DFT results

1. BaO$_6$Br$_2$ in C2/c, (110) surface, 12.3 Å thick: HSEsol calculated bandgap 5.78 eV